| Compound | System | Theory | Remark | Result |
|---|---|---|---|---|
| the second transition state in the aqueous cleavage of the Si-Ge bond of Si(GeH3)2(OH)-GeH3 (a cluster model of SiGe) by NH2O⁻ | 3 further explicit waters, etchant at 1 mol/L, associative path; at this point: Si-Ge breaks | B3LYP-D4/C-PCM | the vibrations don't confirm a saddle | Si-Ge distance (bond to the leaving group) 3.166 Å; magnitude of the imaginary frequency 26 cm-1 |
| first intermediate in the aqueous cleavage of the Si-Ge bond of SiH(OH)2-GeH3 (a cluster model of SiGe) by F⁻ with NH4⁺ | 3 further explicit waters, etchant at 1 mol/L, its parts already together, associative path; at this point: adduct | B3LYP-D4/C-PCM | - | Si-Ge distance (bond to the leaving group) 2.408 Å; Si-F distance (new bond) 1.832 Å; angle between the new bond and the bond to the leaving group 89 degrees |